DFT results

Calculations on S on O's site next to Ta on Hf's site in monoclinic HfO2 (P21/c) (charge -1, spin 1, on the O site with 3 Hf at a mean 2.08 Å, about C1 symmetry, nucleus: Hf with 6 O at 2.03 to 2.26 Å and 1 S at 2.53 Å, 3.49 Å from the atom with the most spin) with PBEsol on HSE06 geometries (remark: hardly checked against measurements for such a metal; the isotropic part lacks core polarization) yield an isotropic hyperfine coupling constant of ¹⁷⁷Hf of 18.7 MHz and a ¹⁷⁷Hf anisotropic hyperfine parameter b (A∥ = a + 2b) of 0.49 MHz.